Computed values

LiZnBO3 (Cc) by DFT-HSE06 => calculated band gap 5.61 eV
LaP3O9·3H2O (P-6) by r2SCAN+rVV10 => calculated band gap 5.98 eV
Mg2GeO4 (Fd-3m) by DFT-HSE06 => calculated band gap 5.22 eV [lab value: Mg2GeO4 (spinel, Fd-3m): optical gap 5.1 eV (film, spectroscopic ellipsometry)]
AuRbS (Cmcm) by DFT-HSE06 => calculated band gap 2.92 eV
MnRbF4 (P21/c) by r2SCAN+U => calculated band gap 1.83 eV
Al8La3Sr (P-4m2) by DFT-r2SCAN => calculated band gap 0.00 eV
LaCrMnGe2 (P42/mmc) by DFT-PBE => calculated band gap 0.00 eV
TlF-I by DFT-HSE06 => calculated band gap 2.46 eV
Hg5Ga2Ge2Se11 (P1) by DFT-r2SCAN => calculated band gap 1.12 eV
Os2Ru2CaB4 (P-4m2) by DFT-PBE => calculated band gap 0.00 eV
Li7SbTe2 (I4/mmm) by DFT-HSE06 => calculated band gap 1.69 eV
elpasolite BiNaCs2F6 by DFT-PBE => calculated band gap 5.03 eV
KYSe2 (R-3m) by DFT-HSE06 => calculated band gap 2.77 eV
MgSiF6 (R-3) by r2SCAN0 => calculated band gap 11.91 eV
MnF4 (Cmce) by DFT-HSE06 => calculated band gap 2.98 eV
CaBaP2Se6 (P21) by HSEsol => calculated band gap 3.14 eV
ZrIn2I6 (P21/c) by r2SCAN+rVV10 => calculated band gap 1.42 eV
TlI (I-43m) by DFT-HSE06 => calculated band gap 3.99 eV [lab value: TlI (Cmcm): band gap 2.8 eV]
IrAgRb2Cl6 (Fm-3m) by DD-r2SCANH with spin-orbit coupling => calculated band gap 3.02 eV
SnCaSe2 (R-3m) by DD-RSH-CAM with spin-orbit coupling => calculated band gap 1.47 eV
HgCsF (Pnma) by DFT-HSE06 => calculated band gap 2.84 eV
BeBa2Se2F2 (Ibam) by DFT-HSE06 => calculated band gap 3.97 eV
RuNaTeO6 (R3) by DFT-r2SCAN => calculated band gap 0.42 eV
PdAs2O6 (P-31m) by DFT-HSE06 => calculated band gap 3.50 eV
MoClF2 (I41/amd) by r2SCAN+U => calculated band gap 3.49 eV
Mg(HSO4)2·H2O (C2/c) by DD-r2SCANH => calculated band gap 10.51 eV
AuCu3-type Pt3Lu, spin-paired calculation by DFT-r2SCAN => calculated band gap 0.00 eV
NbCsN2 (Fd-3m) by DFT-PBE => calculated band gap 1.65 eV
PaRbCsF7 (Cmme) by DFT-HSE06 => calculated band gap 6.57 eV
CrB-type AlHf by DFT-r2SCAN => calculated band gap 0.00 eV
double perovskite ReBa2NaO6 by DFT-HSE06 => calculated band gap 3.30 eV
HgCsOF (Cmc21) by DFT-HSE06 => calculated band gap 3.86 eV